Simulation summary

F₅FrRb₄ in C2/m / r2SCAN / electrons per atom (filled shells, Rb 4p): 6.0 / band centre from the valence band top (filled shells, Rb 4p): -7.60 eV / electrons per atom (filled shells, F 2p): 5.8 / band centre from the valence band top (filled shells, F 2p): -0.45 eV
Se₃TeZn₄ in P4̄3m / HSE06 / computed band gap: 2.13 eV
C₁₆H₁₆Cl₂N₄O₆ in P1̄ / r2SCAN+rVV10 / energy above hull: 218 meV/atom / cohesive energy: 4.92 eV/atom / density: 1.58 g/cm³
SrMnO3 in C2221 / r2SCAN+U shifted to the HSE06 gap / refractive index at 589 nm (along a): 2.35 / refractive index at 589 nm (along b): 2.35 / refractive index at 589 nm (along c): 2.51
Pd2AgAu9 in P4/mmm / r2SCAN / states at the Fermi level: 0.35 per eV per atom
CuO₁₄S₂Sm₂Te₂ in P1̄ / r2SCAN / hole mass (at 10° from b): 40 m_e
Li₃Rh₂Zn in Fddd / r2SCAN / plasma frequency: 3.11 eV / rms Fermi velocity: 3.61 ×10⁵ m/s / resistivity times mean free path: 20.8 ×10⁻¹⁶ Ω m² / lowest plasma frequency: 2.09 eV / highest plasma frequency: 4.39 eV / resistivity times mean free path along best axis: 12.0 ×10⁻¹⁶ Ω m²
GeInLa₄ in P2₁/m / r2SCAN / volume: 31.9 Å³/atom